Ta(100) (Im-3m)/HfO2(010) (Pbca) contact / r2SCAN+rVV10 with HSE06 band edges (remark: this method failed a lab check: a barrier's change between two metals on one substrate) / Schottky barrier height for electrons 1.14 eV / Schottky barrier height for holes 4.87 eV
film of Gd2Sn2O7(110) (Fd-3m) on TiPtGe(110) (F-43m) / r2SCAN+rVV10 with HSE06 band edges (remark: 4f levels left out) / valence band step from TiPtGe to Gd2Sn2O7 -3.16 eV / conduction band step from TiPtGe to Gd2Sn2O7 -0.11 eV
CoAl(110) on top of HfO2(101) (tetragonal zirconia structure) / r2SCAN+rVV10 (remark: this method failed a lab check: a work of adhesion's change between two substrates) / ideal work of separation 1.33 J m-2 / Wad (capped at 2γ_metal) 1.33 J m-2 / Young contact angle θY 120 °
FeNi3 on diamond(001) / r2SCAN with HSE06 band edges (remark: this method failed its lab check) / Schottky barrier height for electrons 4.47 eV / Schottky barrier height for holes 0.83 eV
6H-SiC(000-1) covered by La2Ni3 / DFT (r2SCAN) / specific interface energy γi 0.86 J m-2
Cu(111) on top of Mo2N(001) (anti-anatase structure) / r2SCAN+rVV10 / ideal work of separation 3.00 J m-2 / Wad (capped at 2γ_metal) 3.00 J m-2 / Young contact angle θY 52 ° / interlayer distance at the interface 2.26 angstrom
V2O5(001) (P21/m) deposited on SrBiO3(011) (P21/c) / r2SCAN+rVV10 / ideal work of separation 0.73 J m-2 / shortest nearest-neighbor distance across the interface 2.55 angstrom / interface dipole potential step ΔV 3.68 eV
GeSb2Te4(0001) (R-3m) deposited on La2Zr2O7(110) (Fd-3m) / r2SCAN+rVV10 / ideal work of separation 0.26 J m-2 / shortest nearest-neighbor distance across the interface 3.22 angstrom / interface dipole potential step ΔV 0.01 eV
Fm-3m ScSe(100) on Fm-3m Ni(100) / r2SCAN+rVV10 / ideal work of separation 2.56 J m-2 / shortest nearest-neighbor distance across the interface 2.27 angstrom / work function of ScSe minus that of Ni -2.04 eV
film of InVO4(011) (Cmcm) on ZnSiAs2(100) (I-42d) / r2SCAN+rVV10 with HSE06 band edges / valence band step from ZnSiAs2 to InVO4 -3.65 eV / conduction band step from ZnSiAs2 to InVO4 -0.70 eV
6H-SiC(000-1) covered by PdGa5 / DFT (r2SCAN) / specific interface energy γi 1.39 J m-2
AlN(0001) covered by Sc2Pt / DFT (r2SCAN) / specific interface energy γi 1.50 J m-2
Re on Si(001) / r2SCAN with HSE06 band edges / Schottky barrier height for electrons 0.46 eV / Schottky barrier height for holes 0.66 eV; vs experimental value: Re on Si: Schottky barrier for electrons = 0.75 eV (lightly doped n-type, diode saturation current)
4H-SiC(000-1) covered by ScRe2 / r2SCAN with HSE06 band edges (remark: this method failed its lab check) / Schottky barrier height for electrons 0.97 eV / Schottky barrier height for holes 2.16 eV
ZrB2(0001)/GaN(0001) interface with Zn substituted for Ga, sheet concentration of 0.71×10¹⁴ atoms/cm² / DFT (r2SCAN) (remark: an idealized interface; this method failed its lab check on Si and Ge) / electron barrier change due to interface doping, ΦBn(doped) − ΦBn(clean) 0.00 eV
SrMg2Bi2(10-11) (P-3m1) deposited on CuGaTe2(103) (I-42d) / r2SCAN+rVV10 / ideal work of separation 0.54 J m-2 / shortest nearest-neighbor distance across the interface 2.71 angstrom / interface dipole potential step ΔV -1.66 eV
Al2O3 covered by crystalline NbTa / DFT (r2SCAN) (remark: a learned potential made the glass) / electrode work function (WF) after interface cleavage 4.612 eV / unrelaxed work of separation 3.259 J m-2
Sr0.9Si0.1O1.1/4H-SiC stack / r2SCAN with hybrid band edges (remark: a learned potential made the glass) / valence-edge offset (barrier for holes) 1.757 eV
PtCoO2(0001) (R-3m)/AgCl(111) (Fm-3m) contact / r2SCAN+rVV10 with HSE06 band edges (remark: this method failed a lab check: a barrier's change between two metals on one substrate) / Schottky barrier height for electrons 0.30 eV / Schottky barrier height for holes 2.06 eV
film of Ca2Sn(001) (Pnma) on SrO(100) (Fm-3m) / r2SCAN+rVV10 with HSE06 band edges / valence band step from SrO to Ca2Sn 4.26 eV / conduction band step from SrO to Ca2Sn -0.14 eV
ZrO2 covered by largely disordered Pb3Cd, with 2 O/nm² at the interface / r2SCAN with HSE06 band edges (remark: a learned potential made the glass; doubtful) / Schottky barrier height for holes 3.356 eV
Si(111) covered by ScSi, with interfacial S / r2SCAN with HSE06 band edges (remark: this method failed its lab check) / Schottky barrier height for electrons 0.48 eV / Schottky barrier height for holes 0.64 eV
Ni3Si on Ge(111) / r2SCAN with HSE06 band edges / Schottky barrier height for electrons 0.64 eV / Schottky barrier height for holes 0.01 eV
Zn0.1875Cd0.0625Mg0.75Te/InSb heterostructure grown on InSb(110) / HSE06 with spin–orbit coupling (remark: this method failed a lab check: barrier for electrons) / conduction band step from Zn0.1875Cd0.0625Mg0.75Te to InSb -1.082 eV